Calculated properties

Hf substituting for Ta in Ta2Ir6B (Fm-3m) (1 in 8) was studied in DFT-PBEsol, where its N(E) within ~0.4 eV of E_F equals 0.470 states/eV per atom.